Simulation summary

Calculations on an O atom (neighbours Ga at 1.80 Å (which has 4 O), Zn at 1.94 Å (4 O), Zn at 1.99 Å (5 O); 3.3 Å from the defect) at an O vacancy (charge 0; the missing O was bonded to 2 In, 1 Ga and 1 Zn; nearest metals Ga at 1.5 Å, Zn at 1.8 Å, In at 2.0 Å, In at 2.5 Å and Zn at 3.3 Å) in amorphous phase of InGaZnO$_{4}$ (3 K/ps quench) (1 eV broadening, energy scale calibrated to ZnO's measured peak) with r2SCAN with a full core hole (remark: such values missed their lab check; a learned potential made the glass) yield a photon energy at which the O K-edge absorption cross section first reaches 0.25 Mb of 531.96 eV, an O K-edge XAS centroid (528–548 eV) of 538.75 eV, a location of the 1st of 3 maxima in the O K-edge absorption cross-section of 534.5 eV, an O K-edge XAS peak position (peak 2 of 3) of 538.1 eV and an O K-edge absorption peak energy (3rd of 3 peaks) of 544.0 eV.